Within r2SCAN+rVV10, Ti4TaTc4 [I4mm] is found to have a net magnetic moment μ of 0.00 μ_B/atom.